Simulation summary

Within GGA-PBE, BaMnPBi (I4/mmm) (-1.5% uniaxial strain along [001]) (remark: not the ground state) is found to have a density of states N(E) averaged over approximately EF ± 0.2 eV of 0.673 states/eV per atom, an electron spin polarization in an energy window around EF of -14.59 %, a largest atomic spin magnetic moment of 3.392 μ_B, an E(ε) − E(0) of 1.315 meV atom⁻¹ and a longitudinal stress in uniaxial tension (+) or compression (−) of -0.885 GPa. Within GFN1-xTB (tight binding), Ga5BAs6 (No. 156) ((10-10) biaxial strain, ε = +1.5%) is found to have a cell volume per atom of 22.6 Å3/atom. Within vdW-DF2, TiVO4 (titanium vanadium oxide) (No. 65) (lattice fixed to that of WVO4) is found to have a net spin moment of 0.17 μB per atom. La2RuAlO6 (lanthanum ruthenium aluminum oxide) (No. 87) ((001) biaxial strain, ε = -1%) was studied in SevenNet-0 (machine-learned potential), where its E(ε) − E(0) equals 1.844 meV atom⁻¹ and its avg. in-plane stress (+ = tension) equals -2.571 GPa. Within HSE06@PBE, SnCSi2O8 (No. 156) (at 3 GPa) is found to have a computed lowest direct band-gap energy E_dir of 4.916 eV. Al2SeS (No. 160) was studied in r2SCAN+D3(BJ), where its E_form equals -0.92 eV/atom. SiGe (No. 8) (at 1.5 GPa) was studied in MACE-MPA-0 (machine-learned potential), where its cell volume per atom equals 21.3 Å3/atom. MgScGaO4 (R3m) was studied in GGA-PBE, where its harmonic mean of the directional hole effective masses equals 1.435 m_e. Nb2CrN3 (P-6m2) was studied in SevenNet-l3i5 (machine-learned potential) (remark: without LO-TO splitting), where its top zone-centre optical mode equals 739 1/cm. Within PET-MAD-S 1.6 (machine-learned potential), Ti2CN (No. 166) (uniaxially strained by +3% along [1-100]) is found to have a cell volume per atom of 10.0 Å3/atom. Within GGA-PBEsol, VPbS2 (P63/mmc) (-1% biaxial strain in the (11-20) plane) (remark: doubtful) is found to have a density of states N(E) averaged over approximately EF ± 0.2 eV of 0.325 states/eV per atom. Within SCAN, antiperovskite Cr3GaN is found to have a computed energy gap of 0.00 eV.